We ran MS-PBEl on hexagonal HfN [P6₃/mmc, no. 194] (-2.25% uniaxial strain along [0001]) (remark: doubtful) and found that its ⟨v_F⟩ is 5.248 10⁵ m/s.